* Ca2Ga3Pt4Sc (P-4m2, tetragonal): r²SCAN formation energy -1.02 eV/atom